Computed values

## free-standing slab model of the anatase (I41/amd) TiO2 (101) surface containing 6 cation layers, 2 Sc_Ti and 1 V_O in a bare 2×1 cell of 39 Å², dopants in the first subsurface cation layer
r²SCAN+rVV10 results
remark: not checked against measurements
solution energy (taking up bixbyite Sc2O3 and giving off rutile TiO2): 1.026 eV per Sc
Δ(E_vac,near − E_vac,far) on doping (faces near to and far from the dopants): -0.53 eV

## unsupported (101) nanosheet comprising 6 cationic layers of t-ZrO2 (P42/nmc), indexed to lattice parameters 3.6, 3.6 and 5.2 Å, clean slab, each 45 Å² surface cell containing 1 O vacancy and 2 Sc on second-cation-layer Zr sites
PBEsol on r²SCAN+rVV10 geometries results
remark: not checked against measurements; the doped film is only metastable
Sc solution energy with bixbyite Sc2O3 as source and monoclinic ZrO2 as sink: 0.001 eV per Sc
Δ(E_vac,near − E_vac,far) on doping (faces near to and far from the dopants): -0.85 eV

## a free-standing (100) film of 6 cation layers cut from β (C2/m) Ga2O3, indexed on a 12.2 × 3.0 × 5.8 Å cell, 2×1 cell, bare, doped with 1 Sc for Ga per 35 Å² cell, dopants in the outermost cation layer
r²SCAN+rVV10 results
remark: not checked against measurements
solution energy (taking up bixbyite Sc2O3 and giving off β-Ga2O3): 0.104 eV per Sc
Δ(E_vac,near − E_vac,far) on doping (faces near to and far from the dopants): -0.31 eV

## M-phase (P21/c) Hf0.5Zr0.5O2 (-111) film with 6 layers of metal ions and vacuum on both sides, plane-by-plane Hf–Zr alternation, no passivation, Sc_Hf ×2 and V_O ×1 per 44 Å², dopants in the outermost cation plane
r²SCAN on r²SCAN+rVV10 geometries results
remark: not checked against measurements
Sc solution energy with bixbyite Sc2O3 as source and monoclinic HfO2 as sink: 0.058 eV per Sc
Δ(E_vac,near − E_vac,far) on doping (faces near to and far from the dopants): -0.82 eV